According to scalar-relativistic CCSD(T), an isolated pair of neutral S and Os atoms (lowest electronic state found, spin-unrestricted) (remark: unlike r2SCAN's) has a net number of unpaired spins (1.1 Å apart) of 0.00 and a net number of unpaired spins (1.8 Å apart) of 0.00.
At the scalar-relativistic r2SCAN level, an isolated system of one neutral fluorine atom and one neutral bromine atom (lowest state identified, spin-unrestricted SCF) shows a net number of unpaired spins (0.5 Å apart) of 2, a net number of unpaired spins (0.6 Å apart) of 0.00, a net number of unpaired spins (0.7 Å apart) of 0.00, a net number of unpaired spins (0.8 Å apart) of 0.00, a net number of unpaired spins (0.9 Å apart) of 0.00 and a net number of unpaired spins (1 Å apart) of 0.00.
At the scalar-relativistic r2SCAN level, an isolated system of one neutral neon atom and one neutral chromium atom (lowest state identified, spin-unrestricted SCF) (remark: spin-contaminated, so the true ground state's may differ) shows a net number of unpaired spins (1.5 Å apart) of 4.
According to scalar-relativistic LDA, an isolated system of one neutral magnesium atom and one neutral zinc atom (lowest state identified, spin-unrestricted SCF) (remark: unlike r2SCAN's) has a net number of unpaired spins (1.6 Å apart) of 0.00.
According to scalar-relativistic LDA, an isolated system of one neutral helium atom and one neutral cobalt atom (lowest state identified, spin-unrestricted SCF) (remark: unlike r2SCAN's) has a net number of unpaired spins (1.4 Å apart) of 1.
According to scalar-relativistic r2SCAN, an isolated system of one neutral nickel atom and one neutral osmium atom (lowest state identified, spin-unrestricted SCF) has a net number of unpaired spins (0.35 Å apart) of 0.00, a net number of unpaired spins (0.4 Å apart) of 0.00, a net number of unpaired spins (0.45 Å apart) of 0.00, a net number of unpaired spins (0.5 Å apart) of 2, a net number of unpaired spins (0.7 Å apart) of 2 and a net number of unpaired spins (0.8 Å apart) of 2.
According to scalar-relativistic r2SCAN, an isolated system of one neutral cobalt atom and one neutral tin atom (lowest state identified, spin-unrestricted SCF) has a net number of unpaired spins (1.4 Å apart) of 1, a net number of unpaired spins (1.5 Å apart) of 1 and a net number of unpaired spins (1.6 Å apart) of 1.
According to scalar-relativistic r2SCAN, an isolated system of one neutral carbon atom and one neutral indium atom (lowest state identified, spin-unrestricted SCF) has a net number of unpaired spins (0.45 Å apart) of 1, a net number of unpaired spins (0.5 Å apart) of 1, a net number of unpaired spins (0.6 Å apart) of 1, a net number of unpaired spins (0.7 Å apart) of 1, a net number of unpaired spins (0.8 Å apart) of 1 and a net number of unpaired spins (0.9 Å apart) of 1.